First-principles data

Q: What does r2SCAN meta-GGA give for V2Ti4Ge3C3 (No. 15)?
A: The average volume of titanium atoms by Bader partitioning is 9.2 Å³, the average volume of vanadium atoms by Bader partitioning is 9.3 Å³, the average volume of germanium atoms by Bader partitioning is 20.2 Å³ and the average volume of carbon atoms by Bader partitioning is 12.2 Å³.

Q: What does r2SCAN+rVV10 give for C3H4N2OS (No. 14)?
A: The average volume of carbon atoms by Bader partitioning is 6.8 Å³, the average volume of hydrogen atoms by Bader partitioning is 3.9 Å³, the average volume of oxygen atoms by Bader partitioning is 16.9 Å³, the average volume of nitrogen atoms by Bader partitioning is 16.7 Å³ and the average volume of sulfur atoms by Bader partitioning is 24.2 Å³.

Q: What does r2SCAN meta-GGA give for TiCa2O4 (No. 14)?
A: The average volume of calcium atoms by Bader partitioning is 12.0 Å³, the average volume of titanium atoms by Bader partitioning is 8.2 Å³ and the average volume of oxygen atoms by Bader partitioning is 15.6 Å³.

Task: estimate the r2SCAN+U result for FeP4O12 (Pnma).
Answer: average volume of iron atoms by Bader partitioning 7.5 Å³, average volume of phosphorus atoms by Bader partitioning 2.9 Å³ and average volume of oxygen atoms by Bader partitioning 16.2 Å³